| crystal | space group | system | theory | remark | result |
|---|---|---|---|---|---|
| Si(100)-(2×1), with one OH and one H on each dimer, and every OH on the same side of the row | - | O atom (in C3H6O2; bonded to H and C) of reacted EtCOOH (inserted into a surface Si-Si bond), coverage 0.85 per nm² | r2SCAN ΔSCF on r2SCAN+rVV10 geometries | not checked against measurements; other products may be lower | core-level O 1s binding-energy shift (relative to O bonded to H and C in gaseous EtCOOH) -2.83 eV; initial-state part of the O 1s shift (relative to O bonded to H and C in gaseous EtCOOH) -0.39 eV; final-state (screening) part of the O 1s shift (relative to O bonded to H and C in gaseous EtCOOH) -2.44 eV |
| TiN(001)/m-HfO2(010)/TiN(001) (+3.7 O/nm²) | - | O atom (bonded to 2 Ti at 1.80 to 2.65 Å and 1 Hf at 1.96 Å; bonded to the added Ti; 1.8 Å into the monoclinic HfO2(010) from the electrode's outer plane) at Ti on Hf's site (3.2 Å into the monoclinic HfO2(010) from the electrode's outer plane) in a stack | PBEsol ΔSCF on r2SCAN geometries | atoms' shifts narrowly missed their lab check; one small model of the interface | O 1s BE shift vs. the same atom without the defect -0.54 eV; contribution of initial-state effects to the oxygen 1s XPS shift compared with the same atom without the defect -0.28 eV; O 1s chemical shift due to final-state effects, relative to the same atom in the defect-free system -0.26 eV |
| amorphous GaZnO_x (Ga/Zn = 2/1) | - | O atom (neighbours Ga at 1.85 Å (which has 4 O), Ga at 1.87 Å (3 O), Zn at 2.17 Å (6 O); 2.92 Å from the defect) at an O vacancy (charge 0; the missing O was bonded to 2 Ga and 1 Zn; nearest metals Ga at 1.5 Å, Ga at 1.7 Å, Zn at 2.2 Å, Ga at 3.2 Å and Ga at 3.3 Å) | r2SCAN ΔSCF | not checked against measurements; a learned potential made the glass | O 1s XPS binding energy shift vs. the mean over O atoms in the defect-free film -0.58 eV |
| (110) silicon with a nitrided SiO2 dielectric | - | O atom (bonded to 2 Si at 1.59 to 1.60 Å with an angle of 147°; 5.8 Å into the amorphous SiO2 from the interface) in a stack | r2SCAN ΔSCF on HSE06 geometries | atoms' shifts narrowly missed their lab check; one small model of the interface | O 1s CLS vs. mean BE inside a-SiO2 -0.09 eV |
| amorphous InGa3Zn2O8 capped with amorphous HfO2 | - | O atom (bonded to 3 Ga at 1.89 to 2.21 Å and 1 In at 2.19 Å; 6.1 Å into the amorphous InGa3Zn2O8 from the interface) in a stack | PBEsol ΔSCF on HSE06 geometries | atoms' shifts narrowly missed their lab check; one small model of the interface | O 1s CLS vs. mean BE inside a-InGa3Zn2O8 0.39 eV; initial-state component of the oxygen 1s chemical shift from the mean peak position inside the amorphous InGa3Zn2O8 0.42 eV; O 1s final-state shift vs. the mean BE inside the a-InGa3Zn2O8 layer -0.03 eV |
| HfO2/SiO2 gate stack on Si0.75Ge0.25(001) biaxially strained to Si | - | O atom (bonded to 1 Si at 1.64 Å and 1 Hf at 1.96 Å with an angle of 128°; 2.0 Å into the amorphous SiO2 from the SiO2/HfO2 interface nearest the channel's upper face) in a stack | r2SCAN ΔSCF on HSE06 geometries | atoms' shifts narrowly missed their lab check; one small model of the interface; the alloy is an ordered stand-in; a final state kept from drawing electrons into an empty level | O 1s photoelectron peak shift in binding energy, zeroed at the mean line within the amorphous SiO2 film on the channel's upper side -0.70 eV |
| adsorbate-free Cu(111) | - | O atom (bonded to C, and to Cu of the surface) of intact adsorbed tBuCOOH, surface coverage 1.14 nm⁻² | r2SCAN ΔSCF on r2SCAN+rVV10 geometries | not checked against measurements | core-level O 1s binding-energy shift (relative to O bonded to C in gaseous tBuCOOH, after adding the adsorbate-free surface's work function) -0.87 eV; initial-state part of the O 1s shift (relative to O bonded to C in gaseous tBuCOOH, after adding the adsorbate-free surface's work function) 1.83 eV; final-state (screening) part of the O 1s shift (relative to O bonded to C in gaseous tBuCOOH, after adding the adsorbate-free surface's work function) -2.70 eV |
| In-Ga-Zn oxide (amorphous, 3:1:1 metal atomic ratio) | - | O atom (of a hydroxyl; neighbours Ga at 2.03 Å (which has 6 O), In at 2.18 Å (4 O), In at 2.22 Å (6 O); H at 0.971 Å; 0.97 Å from the defect) at interstitial H (charge -1; as a hydroxyl; nearest metals Ga at 2.3 Å, In at 2.5 Å, In at 2.5 Å, In at 2.8 Å and Ga at 2.9 Å) | LAK ΔSCF on r2SCAN geometries | a learned potential made the glass; it may ionize in a larger cell; metals trap two of the electrons, and in HSE06 such forms are almost never as stable as charge +1; includes a lasting rearrangement of the glass; without the cell's charged background, about 0.2 eV higher per unit of positive charge | O 1s XPS binding energy shift vs. the mean over O atoms in the defect-free film 1.55 eV |
| amorphous InGaZnO4 | - | O atom (neighbours Ga at 1.84 Å (which has 4 O), Zn at 1.99 Å (4 O), In at 2.16 Å (5 O); 2.35 Å from the defect) at an O vacancy holding one H (charge +1; as H on metal; the missing O was bonded to 1 In, 1 Ga and 2 Zn; nearest metals Zn at 2.1 Å, Ga at 2.1 Å, In at 2.1 Å, Zn at 2.3 Å and Zn at 3.3 Å) | r2SCAN ΔSCF | not checked against measurements; a learned potential made the glass; without the cell's charged background, about 0.2 eV higher per unit of positive charge | O 1s XPS binding energy shift vs. the mean over O atoms in the defect-free film 0.09 eV |
| O1 Zn1 | - | Hg incorporated on the Zn sublattice (Hg_Zn), charge 0, atom: O with 3 Zn at 1.96 Å and 1 Hg at 2.24 Å, 2.2 Å from the defect | PBEsol ΔSCF on r2SCAN geometries | such values missed their lab check | O 1s binding energy shift with respect to the pristine bulk -0.26 eV |
| amorphous In-Ga-Zn oxide (In:Ga:Zn = 5:1:6) | - | O atom (neighbours In at 2.02 Å (which has 5 O), In at 2.19 Å (6 O), In at 2.20 Å (7 O); 2.93 Å from the defect) at an O vacancy (charge +2; the missing O was bonded to 1 In and 3 Zn; nearest metals Zn at 1.8 Å, Zn at 2.4 Å, Zn at 2.5 Å, Zn at 2.9 Å and In at 3.2 Å) | LAK ΔSCF on r2SCAN geometries | not checked against measurements; a learned potential made the glass; without the cell's charged background, about 0.2 eV higher per unit of positive charge | O 1s XPS binding energy shift vs. the mean over O atoms in the defect-free film -0.91 eV |
| alpha-quartz SiO2 | - | P incorporated on the Si sublattice paired with Sn incorporated on the Si sublattice (P_Si–Sn_Si), charge +1, atom: O with 1 P at 1.52 Å and 1 Sn at 1.98 Å, 1.5 Å from the defect | HSE06 ΔSCF on r2SCAN geometries | such values missed their lab check | O 1s binding energy shift with respect to the pristine bulk 1.87 eV |
| In-Ga-Zn oxide (amorphous, 5:1:3 metal atomic ratio) | - | O atom (of a hydroxyl; neighbours Zn at 2.04 Å (which has 5 O), In at 2.13 Å (6 O), In at 2.47 Å (4 O); H at 0.985 Å; 0.98 Å from the defect) at interstitial H (charge -1; as a hydroxyl; nearest metals Zn at 2.4 Å, In at 2.5 Å, In at 2.6 Å, In at 2.9 Å and In at 3.1 Å) | r2SCAN ΔSCF | a learned potential made the glass; it may ionize in a larger cell; metals trap two of the electrons, and in HSE06 such forms are almost never as stable as charge +1; includes a lasting rearrangement of the glass; without the cell's charged background, about 0.2 eV higher per unit of positive charge | O 1s XPS binding energy shift vs. the mean over O atoms in the defect-free film 1.18 eV |
| HfSiO4 | I41/amd | vacancy of O next to a vacancy of O, charge 0, atom: O with 1 Si at 1.64 Å and 2 Hf at 2.11 to 2.20 Å, 2.4 Å from the defect | HSE06 ΔSCF on r2SCAN geometries | such values missed their lab check | O 1s binding energy shift with respect to the pristine bulk 0.13 eV |
| hydroxylated (001) surface of monoclinic HfO2 with 7.6 bridging OH groups per nm² | - | O atom (in C6H17HfN2O; bonded to H and Hf, and to Hf of the surface) of the adsorbed product of the step O-Hf(NEtMe)3* + H2O → O-Hf(NEtMe)2(OH)* + HNEtMe (earlier: Hf(NEtMe)4 binds at O-H and loses NEtMe as HNEtMe), surface coverage 0.95 nm⁻² | HSE06 ΔSCF on r2SCAN+rVV10 geometries | not checked against measurements; the product may have lower forms | O 1s chemical shift referenced to the oxygen atom bonded to 2 H in the free H2O molecule -2.97 eV |
| adsorbate-free Ru(0001) | - | O atom (bonded to C, and to 2 Ru of the surface) of intact adsorbed MeCHO, surface coverage 0.99 nm⁻² | PBEsol ΔSCF on r2SCAN+rVV10 geometries | not checked against measurements; at best metastable, as a reacted form is lower | core-level O 1s binding-energy shift (relative to O bonded to C in gaseous MeCHO, after adding the adsorbate-free surface's work function) -2.24 eV |
| amorphous InGaO_x (In/Ga = 3/1) | - | O atom (of a hydroxyl; neighbours In at 2.18 Å (which has 5 O), In at 2.25 Å (5 O), In at 2.29 Å (6 O); H at 1.007 Å; 1.01 Å from the defect) at interstitial H (charge +1; as a hydroxyl; nearest metals In at 2.5 Å, In at 2.7 Å, In at 2.7 Å, Ga at 2.8 Å and Ga at 2.9 Å) | LAK ΔSCF on r2SCAN geometries | a learned potential made the glass; includes a lasting rearrangement of the glass; without the cell's charged background, about 0.2 eV higher per unit of positive charge | O 1s XPS binding energy shift vs. the mean over O atoms in the defect-free film 1.85 eV |
| O-covered Mo(110) (0.50 ML, threefold sites, 2×1) | - | O atom (in C5MoO5; bonded to C; 3.4 Å above the adsorbate-free surface's top heavy atom) of reacted Mo(CO)6 (split into C5MoO5 (on Mo and O) and CO (on Mo)), surface coverage 0.89 nm⁻² | r2SCAN ΔSCF on r2SCAN+rVV10 geometries | not checked against measurements; other products may be lower | O 1s binding energy plus the adsorbate-free surface's work function, minus the 1s binding energy of O bonded to C in gaseous hexacarbonylmolybdenum -2.10 eV; initial-state part of the O 1s shift (relative to O bonded to C in gaseous hexacarbonylmolybdenum, after adding the adsorbate-free surface's work function) -0.03 eV; final-state (screening) part of the O 1s shift (relative to O bonded to C in gaseous hexacarbonylmolybdenum, after adding the adsorbate-free surface's work function) -2.07 eV |
| amorphous In-Ga-Zn oxide (In:Ga:Zn = 2:1:2) | - | O atom (neighbours Zn at 1.95 Å (which has 4 O), In at 2.06 Å (5 O), In at 2.16 Å (5 O), In at 2.64 Å (6 O)), defect-free, quenched sample 4 | r2SCAN ΔSCF | not checked against measurements; a learned potential made the glass | O 1s XPS binding energy shift vs. the mean over O atoms in the defect-free film 0.13 eV |
| In-Ga-Zn oxide (amorphous, 2:1:1 metal atomic ratio) | - | O atom (neighbours Ga at 1.89 Å (which has 4 O), In at 2.11 Å (6 O), Zn at 2.14 Å (4 O), In at 2.25 Å (6 O); 3.95 Å from the defect) at an O vacancy (charge +2; the missing O was bonded to 2 In, 1 Ga and 1 Zn; nearest metals Zn at 2.2 Å, Ga at 2.4 Å, In at 2.4 Å, In at 2.6 Å and Zn at 3.5 Å) | r2SCAN ΔSCF | not checked against measurements; a learned potential made the glass; without the cell's charged background, about 0.2 eV higher per unit of positive charge | O 1s XPS binding energy shift vs. the mean over O atoms in the defect-free film 0.40 eV |
| SiO2 on 4H-SiC(0001) and (000-1) | - | O atom (bonded to 1 C at 1.45 Å and 1 Si at 1.68 Å with an angle of 120°; 4.1 Å from the defect's centre; 0.5 Å into the amorphous SiO2 from the interface at the C face (000-1) of 4H-SiC) at an O vacancy (charge -1; spin moment 1 μB; 1.7 Å into the amorphous SiO2 from the interface at the C face (000-1) of 4H-SiC) in a stack | r2SCAN ΔSCF on HSE06 geometries | atoms' shifts narrowly missed their lab check; one small model of the interface; the mean of any spin-split line | O 1s chemical shift from the average binding energy in the bulk-like region of the amorphous SiO2 in the absence of the defect -0.88 eV |
| MgO | Fm-3m | Al on Mg's site next to interstitial H, charge 0, atom: O with 1 Al at 1.79 Å and 4 Mg at 2.00 to 2.26 Å, 1.8 Å from the defect | HSE06 ΔSCF on r2SCAN geometries | such values missed their lab check | O 1s binding energy shift with respect to the pristine bulk -0.60 eV |
| HfO2/SiO2/Si(001) | - | O atom (bonded to 2 Si at 1.64 to 1.67 Å with an angle of 141°; 3.4 Å from the defect's centre; 1.0 Å into the amorphous SiO2 from the Si/SiO2 interface at the channel's upper face) at a Si dangling bond (backed by three Si) (charge 0; spin moment 1 μB; 0.6 Å into the Si from the Si/SiO2 interface at the channel's upper face) in a stack | r2SCAN ΔSCF on HSE06 geometries | atoms' shifts narrowly missed their lab check; one small model of the interface; the mean of any spin-split line | O 1s core-electron binding energy (CEBE) minus its mean inside the amorphous SiO2 on the channel's top face without the defect -0.68 eV |
| A-type La2O3 | - | F incorporated on the O sublattice (F_O), charge +1, on the O site with 6 La at 2.73 Å, atom: O with 4 La at 2.31 to 2.46 Å, 5.1 Å from the defect | r2SCAN ΔSCF | such values missed their lab check | O 1s XPS chemical shift vs. the equivalent site in the defect-free crystal 0.21 eV; O 1s core-level binding energy shift relative to the average over O sites in the perfect crystal 0.34 eV; initial-state contribution to the O 1s core-level shift relative to the same site in the perfect crystal 0.18 eV; final-state relaxation contribution to the O 1s BE shift from the perfect-lattice value at the same site 0.03 eV |